Computed values

r²SCAN+D3(BJ)-ATM predicts that Bi2LuNaO6 [R3] (remark: doubtful) has a mean electronic relative permittivity of 5.965 and a long-wavelength refractive index (mean over directions) of 2.442.
DFT (PBEsol) gives ordered BeSn0.5Ge0.5P2 [I-4] (remark: doubtful) a mean electronic relative permittivity of 11.13 and a long-wavelength refractive index (mean over directions) of 3.336.
DFT (PBEsol) predicts that ordered LiGaSTe0.5Se0.5 [C2] has a mean electronic relative permittivity of 6.096 and a long-wavelength refractive index (mean over directions) of 2.469.
EV93 gives AlLiS2 [I-42d] a mean electronic relative permittivity of 3.963, a long-wavelength refractive index (mean over directions) of 1.991 and a birefringence (extraordinary less ordinary index) of 0.033.
r²SCAN+D3(BJ) gives O7Sr2V2 [C2/m] a mean electronic relative permittivity of 3.302 and a long-wavelength refractive index (mean over directions) of 1.817.
DFT-LDA predicts that Ba2ZnF6 [P-3m1] has a mean electronic relative permittivity of 2.748, a long-wavelength refractive index (mean over directions) of 1.658 and a birefringence (extraordinary less ordinary index) of -0.002.
DFT (PBEsol) gives AsBeCs2PRb2 [R3m] ((0001) biaxial strain, ε∥ = +2.25%, ε⊥ = 0) (remark: doubtful) a mean electronic relative permittivity of 4.906 and a long-wavelength refractive index (mean over directions) of 2.215.
r2SCAN meta-GGA gives ordered NaAl0.5Ga0.5Se2 [I-4] a mean electronic relative permittivity of 4.646, a long-wavelength refractive index (mean over directions) of 2.155 and a birefringence (extraordinary less ordinary index) of 0.007.
DFT (PBEsol) predicts that Al2B3Ga2P7 [I-4m2] (remark: doubtful) has a mean electronic relative permittivity of 10.45, a mean lattice thermal conductivity at 300 K of 42.77 W/(m K), a lattice thermal conductivity across the c axis at 300 K of 53.14 W/(m K), a mean lattice thermal conductivity at 300 K with a single isotope of each element of 44.59 W/(m K) and a long-wavelength refractive index (mean over directions) of 3.233.
SG4 predicts that YInO3 [Pnma] has a mean electronic relative permittivity of 4.626 and a long-wavelength refractive index (mean over directions) of 2.151.
r2SCAN meta-GGA gives O2S4SrTa2 [C2] a mean electronic relative permittivity of 6.239 and a long-wavelength refractive index (mean over directions) of 2.498.
r2SCAN meta-GGA gives ordered Cs0.5RbK0.5S [P-4m2] a mean electronic relative permittivity of 3.055, a long-wavelength refractive index (mean over directions) of 1.748 and a birefringence (extraordinary less ordinary index) of 0.003.
DFT (PBEsol) predicts that TeZn (uniaxially strained by -1.6% along [111]) (remark: doubtful) has a mean electronic relative permittivity of 9.092 and a long-wavelength refractive index (mean over directions) of 3.015. Experimentally, TeZn (F-43m) has a refractive index of 3.1 (300 K, near the band gap, on its long-wavelength side). Experimentally, unstrained TeZn (zincblende, F-43m) has an electronic permittivity of 7.3.
DFT-LDA gives orthorhombic AgCNS a mean electronic relative permittivity of 4.042 and a long-wavelength refractive index (mean over directions) of 2.010.
DFT (PBEsol) gives BaSi4O9 [P-6c2] a mean electronic relative permittivity of 2.937, a long-wavelength refractive index (mean over directions) of 1.714 and a birefringence (extraordinary less ordinary index) of -0.026.
DFT (PBEsol) predicts that AlGaHgS2SeTe [P1] (remark: doubtful) has a mean electronic relative permittivity of 8.107 and a long-wavelength refractive index (mean over directions) of 2.847.
r2SCAN meta-GGA predicts that defect stannite Ga2Se4Zn [I-42m] has a mean electronic relative permittivity of 6.829 and a long-wavelength refractive index (mean over directions) of 2.613.
DFT (PBEsol) gives BeZn2CdSe4 [P-42m] a mean electronic relative permittivity of 7.154 and a long-wavelength refractive index (mean over directions) of 2.675.
HLE16 predicts that Ba2Bi2O2Te3 [C2/m] has a mean electronic relative permittivity of 9.091 and a long-wavelength refractive index (mean over directions) of 3.015.
DFT (PBEsol) predicts that Al8NP7 [P-4m2] (remark: doubtful) has a mean electronic relative permittivity of 8.617, a mean lattice thermal conductivity at 300 K of 40.73 W/(m K), a lattice thermal conductivity across the c axis at 300 K of 41.16 W/(m K), a lattice thermal conductivity along the c axis at 300 K of 39.88 W/(m K), a mean lattice thermal conductivity at 300 K with a single isotope of each element of 40.74 W/(m K) and a long-wavelength refractive index (mean over directions) of 2.935.
r²SCAN+D3(BJ) predicts that ordered Mg0.4Zn0.6Te [R3m] has a mean electronic relative permittivity of 6.540 and a long-wavelength refractive index (mean over directions) of 2.557.
r²SCAN+D4 gives Ag2BeSe4Si [I-4] a mean electronic relative permittivity of 6.875 and a long-wavelength refractive index (mean over directions) of 2.622.
r2SCAN meta-GGA gives CuRbS [I4/mmm] a mean electronic relative permittivity of 3.288, a long-wavelength refractive index (mean over directions) of 1.813 and a birefringence (extraordinary less ordinary index) of -0.215.
GAM predicts that InLi5O4 [C2/m] has a mean electronic relative permittivity of 3.365 and a long-wavelength refractive index (mean over directions) of 1.834.
r2SCAN meta-GGA gives Na2Pt2P2S7O [Cm] a mean electronic relative permittivity of 4.698 and a long-wavelength refractive index (mean over directions) of 2.167.
DFT (PBEsol) gives IrPZr [F-43m] (remark: doubtful) a mean electronic relative permittivity of 16.84, a mean lattice thermal conductivity at 300 K of 9.243 W/(m K), a mean lattice thermal conductivity at 300 K with a single isotope of each element of 9.361 W/(m K) and a long-wavelength refractive index (mean over directions) of 4.104.
DFT (PBEsol) predicts that NbO4Sb [I4_1/a] has a mean electronic relative permittivity of 7.964, a long-wavelength refractive index (mean over directions) of 2.822 and a birefringence (extraordinary less ordinary index) of -0.283. In experiments on NbO4Sb (stibiocolumbite, Pna21), the refractive index is 2.44 (at 589 nm, middle principal value).
DFT (PBEsol) gives Br2CsF4GeRb [I-4m2] a mean electronic relative permittivity of 2.370, a long-wavelength refractive index (mean over directions) of 1.539 and a birefringence (extraordinary less ordinary index) of 0.077.
SG4 gives CuLiTe [F-43m] (remark: doubtful) a mean electronic relative permittivity of 9.750 and a long-wavelength refractive index (mean over directions) of 3.123.
AK13 gives Na2SrCdCl6 [Fm-3m] a mean electronic relative permittivity of 2.185, a long-wavelength refractive index (mean over directions) of 1.478 and a birefringence (extraordinary less ordinary index) of 0.000.
r²SCAN+D3(BJ) gives ordered BeTe0.75Se0.25 [Amm2] a mean electronic relative permittivity of 6.337 and a long-wavelength refractive index (mean over directions) of 2.517.
r²SCAN+D3(BJ) predicts that NaS2Sc [R-3m] (constrained to the ScCuS2 lattice) has a mean electronic relative permittivity of 5.108, a long-wavelength refractive index (mean over directions) of 2.260 and a birefringence (extraordinary less ordinary index) of -0.504.